First-principles data

K2Li2TiSe4 [C2/m]
functional: HSE12
lowest ω_opt(Γ) (< 0 if imaginary): -59.99 cm^-1

VAg [Pmma]
functional: GGA-PBEsol
electron-phonon resistivity at 300 K: 30.9 μΩ cm